Calculated properties

According to r2SCAN with HSE06 band edges, a Cl monovacancy (V_Cl) in PbFCl-type SrClF (growth conditions giving the lowest defect formation energy) has a formation energy with Fermi level in mid gap of -1.34 eV. According to r2SCAN with HSE06 band edges, an As monovacancy (V_As) in marrite (AgPbAsS₃) (growth conditions giving the lowest defect formation energy) has a formation energy with Fermi level in mid gap of 1.02 eV. At the r2SCAN with HSE06 band edges level, the Li interstitial (Liᵢ) in Sc₂S₃ (P1̄, triclinic) (growth conditions giving the lowest defect formation energy) shows a formation energy with Fermi level in mid gap of -0.68 eV. At the r2SCAN with HSE06 band edges level, a Si monovacancy (V_Si) in Ba₃CaSi₂ (Ibam, orthorhombic) (growth conditions giving the lowest defect formation energy) (remark: further charges may be stable) shows a formation energy with Fermi level in mid gap of 0.35 eV.